First-principles data

Sc2HfIn [P4/mmm] by HISS => density of states within about 0.4 eV of the Fermi level 0.729 states/eV per atom